First-principles data

Al2Se2S (space group Cm); r2SCAN0 (remark: doubtful: it includes the strain energy of another functional's geometry); Al2Se3–Al2S3 mixing energy (P3m1 endmembers as reference): 6.015 meV per atom